Computed values

TiCoSi(10-10) [P-62m, No. 189], 15.5 Å film by DFT (PBEsol) → mean NN distance 2.385 angstrom, film thickness measured between the outermost atomic centers 14.40 angstrom, minimum atomic pair distance r_min 2.267 angstrom
hcp gadolinium metal by r2SCAN meta-GGA → mean Fermi speed 4.280 10⁵ m/s, maximum spin magnetic moment on a single atom 7.082 μB [experiment: ordered moment = 6.44 μB (single crystal, for Gd, local 4f moment by spin density integration, below saturation at unstated measurement temperature, excludes conduction electron polarization, polarized neutron diffraction)]
PbSiGe2 [P-4m2] by AM05 → calculated VBM–CBM gap 0.00 eV
rutile vanadium(IV) oxide(001), 7.1 Å film by DFT (PBE) → work function Φ 4.83 eV [experiment: VO2 (P21/c): work function = 4.81 eV]